First-principles data

According to HSE, N on O's site with added H near the interface of amorphous SiO2 on β-Ga2O3(-201) (3.1 Å deep, β-Ga2O3 side of interface 1) (remark: one site in one model; not checked against measurements) has a binding energy (positive if bound) relative to interstitial H 5.2 Å into the β-Ga2O3 (Fermi level at mid-gap of β-Ga2O3) of 0.52 eV and a binding energy (positive if bound) relative to interstitial H 5.2 Å into the β-Ga2O3 (Fermi level at the CBM of β-Ga2O3) of 0.22 eV.
According to r²SCAN, an O atom (bonded to 2 In and 2 Zn; 2.61 Å from the defect) at interstitial H (charge -1; as H on metal; nearest metals In at 1.8 Å, In at 2.1 Å, In at 2.4 Å, Zn at 3.0 Å and Zn at 3.1 Å) in amorphous In-Zn-O with In:Zn = 2:1 (remark: not checked against measurements; a learned potential made the glass; usually not the lowest form at this charge; without the cell's charged background, about 0.2 eV higher per unit of positive charge; with the core hole its sign may differ) has an initial-state O 1s core-level binding energy shift relative to the O average in the defect-free film of 0.00 eV and an initial-state O 1s core-level shift (CLS) from the same atom's binding energy in the pristine structure of -0.17 eV.
At the r²SCAN molecular dynamics level, one impact of a neutral 15 eV Ar atom on clean (10-10) surface of GaN (incident along the normal, aimed at a point 0.1 Å from the middle of the widest gap between the top atoms, on a line that passes 1.64 Å from N at the top and 1.73 Å from Ga 0.3 Å below the top, slab at 0 K, depths below the host's highest atom, negative above it) (remark: one trajectory, not a mean) shows a depth of the incident particle at 1.3 fs of -3.24 Å, a depth of the incident particle at 8.9 fs of -2.59 Å, a depth of the incident particle at 16.5 fs of -1.94 Å, a depth of the incident particle at 24.3 fs of -1.31 Å, a depth of the incident particle at 34.2 fs of -0.62 Å and a depth of the incident particle at 40 fs of -0.34 Å.
According to rev-vdW-DF2, the band of the bend of OH bonded to Hf and Zn (the lower in wavenumber of 2 such; one mode per cell) at the reacting site after the step O-H* + HfCl4 → O-HfCl3* + HCl on (0001) facet of hexagonal wurtzite ZnO hydroxylated to 5.6 bridging OH sites per nm² (slab model with a cell area of 1.1 nm²) (remark: such values missed their lab check in r2SCAN+rVV10; the slab has an unscreened polarization field; the product may have lower forms) has an ω_harm of 1161 1/cm.
According to HSE, a vanadium atom occupying a Ge lattice site in rutile germania [P4_2/mnm] (charge 0, spin 1/2, about D2h symmetry, nucleus: Ge with 6 O at 1.87 to 1.92 Å, 2.89 Å from the atom with the most spin, mean of 2 alike) (remark: the isotropic part lacks core polarization) has a ⁷³Ge A-tensor principal component with the smallest absolute value of -25.3 MHz, a ⁷³Ge principal hyperfine coupling constant of intermediate magnitude of -25.5 MHz and a largest-magnitude principal value of the ⁷³Ge hyperfine tensor of -26.9 MHz.
According to HSE, S on Si's site next to S on Si's site in diamond cubic Si [Fd-3m] (net spin 1 μB at charge +1 and 0 μB at charge 0) (remark: depends on the cell's size; such barriers missed their lab check, and real ones can be far lower) has a Marcus electron-capture barrier, q = +1 of 0.17 eV.
At the r²SCAN+rVV10//rev-vdW-DF2 level, CO on Ir(100) (periodic surface cell of 1.19 square nanometres) (remark: a forced packing, past saturation) shows an average binding energy per adsorbate at 15.1 per nm², with negative meaning bound of -1.82 eV and an average binding energy per adsorbate at 16.8 per nm², with negative meaning bound of -1.49 eV.
According to r²SCAN+rVV10, the reaction Br* + H* → HBr(g) (recombinative desorption) at two top atoms that face each other across a trough (Ge-Br and Sn-H) on H/Ge(110) surface, H-covered everywhere but the reaction site (1.36 nm² simulation cell) has a zero-point correction to ΔE_rxn, to the separated products of -0.05 eV.
According to RPBE ΔSCF on r²SCAN+rVV10 geometries, a C atom (bonded to O and Co; one of 7 alike) of intact adsorbed Co2(CO)8 on bare CoSi2(111), ending in a Si-Co-Si trilayer (coverage 0.91 per nm²) (remark: not checked against measurements; at best metastable, as a reacted form is lower) has a core-level C 1s binding-energy shift (relative to C bonded to O and Co in gaseous Co2(CO)8, a mean over 6 such atoms, after adding the adsorbate-free surface's work function) of -1.88 eV.
At the harmonic transition-state theory on r²SCAN+rVV10//rev-vdW-DF2 level, the dissociation of adsorbed Al(CH3CH(CH2)CH3)(Cp) into adsorbed Al(Cp) and CH3CH(CH2)CH3 fragments on the Al/Rh-terminated RhAl(110) surface (remark: the same calculation in rev-vdW-DF2 missed its lab check on barriers; an adsorbate's ring lies on the surface, and has nearly left its metal) shows a log10 of the forward rate coefficient in s⁻¹ at 200 °C of 1.6, a log10 of the forward rate coefficient in s⁻¹ at 300 °C of 3.8 and a log10 of the forward rate coefficient in s⁻¹ at 400 °C of 5.3.
At the RPBE level, a supported Cu_3 cluster on bare IrO2(110) (lowest-energy structure found, unreacted with the surface) (remark: the same calculation in r2SCAN+rVV10 missed its lab check; may include a change of the surface itself; the thin slab distorts) shows a cluster binding energy per atom vs. separated adatoms on the surface (positive = bound) of 0.26 eV and a reaction energy for cluster(N) → cluster(N−1) + isolated adatom, all adsorbed of 0.11 eV.
According to rev-vdW-DF2, the band of the symmetric Si-Cl stretch of Cl bonded to Si (one mode per cell) at the reacting site before the step O-SiHCl2* + H2O → O-SiHCl(OH)* + HCl (earlier: SiHCl3 binds at O-H and loses Cl as HCl) on amorphous SiO2 surface carrying 4.1 × 10¹⁴ OH/cm² (slab model with a cell area of 1.5 nm²) (remark: one small patch, and a learned potential made the glass) has a mean internuclear distance r of the bonds taking part in the stretch of 2.067 Å.
At the rev-vdW-DF2 level, cyclo[CH(SiI3)CHCHCHCH] on the Si/Ti-terminated C54 TiSi2(131) surface (a < b < c setting) (remark: this method missed its lab check; some starts fell apart, so it may be short-lived) shows an adsorption energy E_ads (negative = bound) of -2.39 eV and a ΔEf [HI(g)/SiH4(g)/CH4(g)/H2(g) reference] of 1.42 eV.
At the r²SCAN+rVV10 level, a free-standing (011) film of 5 cation layers cut from polar orthorhombic (Pmn21) HfO2 (indexed on a 3.4 × 5.1 × 3.8 Å cell, with 2 × (O replaced by NH) on each face per 43 Å² cell) (remark: not checked against measurements; it may have no barrier to the lower form; only metastable) shows an average metal–nitrogen bond distance for N bonded to 3 cations at the positively poled surface of 2.10 Å, a mean Bader charge qB of μ_3-N at the surface on the positive side of the polarization of -1.71 e, an average cation–NH2 bond length for 2-fold coordinated NH2 on the positive polar surface of 2.35 Å, an average Bader charge qB of NH2 bridging 2 cations on the positively polarised face of -0.67 e, an average metal–oxygen bond distance for O bonded to 3 cations at the positively poled surface of 2.17 Å and a mean Bader charge qB of μ_3-O at the surface on the positive side of the polarization of -1.34 e.
According to optB86b-vdW on r²SCAN geometries, vacancy-assisted Ge migration in Ti2CN [I4_1/amd] (ordered alloy, substitutional on the Ti site, paired with a Ti vacancy) (remark: not checked against measurements; activation energies built on it missed their lab check) has a migration barrier in all three dimensions of 3.96 eV and an energy of the highest solute–vacancy exchange transition state above the lowest-energy solute–vacancy pair of 1.75 eV.
At the optB88-vdW//rev-vdW-DF2 level, AlH2Cp adsorbed on Al-terminated D023-ZrAl3(110) (remark: the same calculation in rev-vdW-DF2 missed its lab check on binding energies) shows a harmonic Gibbs free energy of adsorption at 10 Pa and 200 °C of -1.02 eV, a harmonic Gibbs free energy of adsorption at 10 Pa and 300 °C of -0.74 eV and a harmonic Gibbs free energy of adsorption at 10 Pa and 400 °C of -0.46 eV.
According to harmonic transition-state theory on optB88-vdW//rev-vdW-DF2, the reaction SiH3CH3* → CH3* + SiH3* on Ru/Si-terminated CsCl-type RuSi(110) precovered with 13.4 O per nm² (periodic surface cell of 0.97 square nanometres) (remark: the same calculation in rev-vdW-DF2 missed its lab check on clean surfaces' barriers; the layer has a lower arrangement that the search missed; the surface itself rearranges; counts from the reactant's rearranged layer; the top may be too high, as its layer is in a higher form than the reactant's; may include a further rebuilding of the surface) has a decadic logarithm of the reactive sticking coefficient at 300 °C in the absence of blocking by the layer of -35.2.
At the r²SCAN on HSE06 geometries level, a Zn–Sn defect pair (ZnGa–SnGa) in IGZO [P2/m] (Ga and Zn ordered in rows, charge +1, spin 1/2, about C1 symmetry, nucleus: O with 1 Zn at 1.97 Å and 3 In at 2.17 to 2.19 Å, 2.87 Å from the atom with the most spin) shows a ¹⁷O quadrupole coupling constant of -1.12 MHz and a spin-up minus spin-down electron count in the atom's Voronoi cell of 0.067 electrons.
At the r²SCAN+rVV10 level, Ni_1 on Rh(100) (remark: this method missed its lab check on metal adatoms; the program warned about an electronic state) shows an Ead, free-atom reference (negative for exothermic adsorption) of -4.366 eV.
According to B3LYP-D4/C-PCM, the aqueous cleavage of the Si-O bond of Si(OH)3-OPO(OH)2 (a cluster model of phosphosilicate glass) by HF with H3PO4 (associative mechanism, 3 additional explicit waters, preformed etchant complex at 1 mol/L) (remark: this method missed its lab check) has a Gibbs free energy at 25 °C of the upper point relative to the lower point (points taken from the ωB97M-V barrier) of 43.4 kJ/mol.
According to r²SCAN on HSE06 geometries, a S–Ge defect pair (SN–GeAl) in w-aluminum nitride (Q = -1, S = 1/2, point group ~Cs) has a net unpaired spin on all aluminum atoms combined of 0.23 electrons, a net unpaired spin on all germanium atoms combined of 0.40 electrons, a net unpaired spin on all nitrogen atoms combined of 0.23 electrons and a net unpaired spin on all sulfur atoms combined of 0.13 electrons.
According to GGA-PBEsol, F transport along the coincidence interface of Ir(111) with TaN(0001) of WC type, Ta-terminated (16:13 supercell match, relative rotation 13.9°, with the strain (2.7% and 2.7%) applied to TaN) (remark: the same calculation in r2SCAN missed its lab check; an idealized interface; metastable, as the host can rebuild around the defect) has a migration energy of the substitutional fluorine–iridium vacancy complex along [-101] of 2.98 eV and a migration energy of the substitutional fluorine–iridium vacancy complex along [1-21] of 2.98 eV.
According to LAK on r²SCAN geometries, an In atom (bonded to 6 O; 3.86 Å from the defect) at an O vacancy (charge +2; the missing O was bonded to 1 In and 2 Ga; nearest metals In at 2.1 Å, Ga at 2.2 Å, Ga at 2.4 Å, Ga at 3.0 Å and Ga at 3.7 Å) in amorphous In-Ga oxide (In:Ga = 1:2) (remark: such values missed their lab check, which had only other elements; a learned potential made the glass; includes a lasting rearrangement of the glass) has a ¹¹⁵In quadrupole coupling C_Q (eQV_zz/h) of -153 MHz.
According to DD-r²SCAN, P on In's site next to Sn on In's site in zinc-blende InP [F-43m] (in its lowest form at each charge) (remark: the pair may not be bound) has a relaxation volume at charge +3, Fermi level at the top of the valence band of -8.4 Å3, a charge-state +3 relaxation volume, Fermi level pinned to the conduction band edge of 33.7 Å3, a lower bound over defect orientations of the formation energy change per unit tensile biaxial strain in the (001) plane, charge +3, Fermi level at VBM of 30 meV/%, a largest (most positive) strain derivative of the formation energy among defect orientations, (001) biaxial tension, charge state +3, Fermi level at the valence band maximum of 41 meV/%, a strain sensitivity of the defect formation energy under [110] uniaxial tensile stress, signed minimum over orientations (q = +3, Fermi level at VBM) of 15 meV/% and a maximum strain derivative of the defect formation energy over orientations, uniaxial tension along [110], charge state +3, Fermi level at the VBM of 22 meV/%.